{"formula": "O migration in bulk W", "xc": "r2SCAN", "remark": "this method missed its lab check", "Em of interstitial O [eV]": 0.17}